Computed values

Task: estimate the DFT (r2SCAN) result for CrAg2O4 [Pnma, No. 62].
Answer: shear modulus 11 GPa and Young's modulus 31 GPa

Task: estimate the the Bethe-Salpeter equation (on r2SCAN's bands) result for KTeF5 [Pbcm, No. 57].
Answer: binding energy of the lowest singlet exciton by the Bethe-Salpeter equation 2.462 eV, height of the lowest singlet exciton above the lowest triplet 1311.2 meV, best-polarised oscillator strength of the first bright exciton 2.7 per nm³, total oscillator strength of the first bright exciton 0.92 per nm³, separation of the lowest singlet from the first that isn't dark 0.000 meV and height of the first bright exciton above the lowest singlet 0.000 meV

Task: estimate the r2SCAN with independent particles and HSE06's gap, at 589 nm result for BaTi2O5 [Cmcm] (gap: HSE06, wavelength: 589, thickness: 500).
Answer: refractive index at 589 nm, if that lies below the direct gap 2.311 and birefringence at 589 nm, if that lies below the direct gap 0.169

Q: What does DFT (r2SCAN) give for AcTmO3 [Pnma, No. 62]?
A: The bulk modulus is 151 GPa.

Q: What does DFT (r2SCAN) give for LuZn3P3 [P63/mmc]?
A: The magnetic moment is 0.00 μB/atom.

Q: What does PBE0 give for RaLu2O4 [Cmcm]?
A: The electronic permittivity is 3.89, the lowest optical vibration at Γ is 46 cm⁻¹ and the highest vibration at Γ, with the longitudinal shift is 596 cm⁻¹.

Task: estimate the r2SCAN+U result for CrNiCsF6 [Imma, No. 74] (remark: the magnetic order is undecided).
Answer: magnetic moment 0.00 μB/atom

Q: What does Meep, on r2SCAN with the gap of HSE06 give for alpha-Sr3(PO4)2 [R-3m]?
A: The efficiency of a flat lens's zone at 365 nm is 31.1 %.

Task: estimate the DFT (r2SCAN) result for ordered Sn0.75Ge0.25O2 [Immm, No. 71] (carriers: electrons, per-atom: 0.05).
Answer: superconducting temperature with 0.05 electrons per atom in r2SCAN 0.0 K, superconducting temperature by anisotropic theory with 0.05 electrons per atom in r2SCAN 0.0 K, electron-phonon coupling λ with 0.05 electrons per atom in r2SCAN 0.22 and logarithmic mean energy of the phonons that couple with 0.05 electrons per atom in r2SCAN 50.1 meV

Task: estimate the AMSET without the carriers' screening of phonons (r2SCAN's bands fitted to HSE06's, with spin-orbit coupling) result for MgP2 [I4122, No. 98].
Answer: mobility of electrons at 600 K by AMSET 97 cm²/(V s), peak power factor with electrons at 600 K by AMSET 18.0 μW/(cm K²), Seebeck coefficient with 10¹⁹ electrons per cm³ at 600 K by AMSET -252 μV/K, peak figure of merit with electrons at 600 K for an assumed lattice 0.41, mobility of electrons at 600 K by AMSET along the second-best axis 72 cm²/(V s) and rate at which polar phonons scatter electrons in the pure crystal at 600 K 63.4 per ps

Q: What does DFT (r2SCAN) give for AlGa2N3 [Cmc21, No. 36] (carriers: holes, per-atom: 0.1)?
A: The superconducting temperature with 0.1 holes per atom in r2SCAN is 0.0 K, the superconducting temperature by anisotropic theory with 0.1 holes per atom in r2SCAN is 0.0 K, the electron-phonon coupling λ with 0.1 holes per atom in r2SCAN is 0.24 and the logarithmic mean energy of the phonons that couple with 0.1 holes per atom in r2SCAN is 35.3 meV.

Task: estimate the a thermal average over PBEsol's bands (fitted to HSE06's) result for ordered Cd0.5Zn0.5S [P-4m2, No. 115].
Answer: electrons' conductivity mass on HSE06's bands 0.198 mₑ

Q: What does DFT-PBEsol give for Tc2Ge [Pnma, No. 62]?
A: The magnetic moment is 0.00 μB/atom.

Q: What does r2SCAN+rVV10 give for BaZrO3 [Imma]?
A: The calculated band gap is 3.76 eV.
In the lab, BaZrO3 (cubic perovskite, Pm-3m) shows a band gap of 5.3 eV.

Q: What does a thermal average over PBEsol's bands (fitted to HSE06's) give for ordered CdSe0.5S0.5 [I-42d, No. 122] (carriers: both)?
A: The electrons' conductivity mass on HSE06's bands is 0.147 mₑ.

Task: estimate the DFT (r2SCAN) result for Gd3ScO6 [R-3].
Answer: magnetic moment 0.00 μB/atom